monoclinic HfO2 (P21/c), Lu on Hf's site next to Sc on Hf's site, charge -1, spin 1/2, about C1 symmetry, nucleus: Sc with 7 O at 2.06 to 2.25 Å, part of the defect, 2.1 Å from the atom with the most spin / PBEsol on HSE06 geometries (remark: this charge is never the stable one) / N↑ − N↓ in the atom's Voronoi cell: -0.012 electrons
4H-SiC, defect pair of gallium incorporated on the silicon sublattice and sulfur incorporated on the carbon sublattice, 4H polytype, charge 0, spin 1/2, on the hexagonal site of C and the hexagonal site of Si, about C1 symmetry, nucleus: Si with 4 C at 1.87 to 1.89 Å, 3.1 Å from the atom with the most spin / PBEsol on HSE06 geometries (remark: may not be the lowest state of this charge; the cell is far too small for this state; sensitive to the k-mesh) / N↑ − N↓ in the atom's Voronoi cell: 0.016 electrons
rutile SnO2 (P42/mnm), N on O's site next to N on O's site, charge -1, spin 1/2, about Cs symmetry, nucleus: Sn with 1 N at 2.02 Å and 5 O at 2.08 to 2.10 Å, 4.18 Å from the atom with the most spin, mean of 2 alike / r2SCAN on HSE06 geometries / N↑ − N↓ in the atom's Voronoi cell: 0.000 electrons
diamond cubic Si (Fd-3m), defect pair of a germanium substitutional and a sulfur substitutional, charge +1, spin 1/2, about C3v symmetry, nucleus: Si with 4 Si at 2.35 to 2.36 Å, 7.97 Å from the atom with the most spin, mean of 3 alike / HSE / N↑ − N↓ in the atom's Voronoi cell: 0.007 electrons / net s-electron spin within the atom's projector augmented-wave sphere: 0.001 electrons / l = 1 component of the spin population in the atom's PAW sphere: 0.001 electrons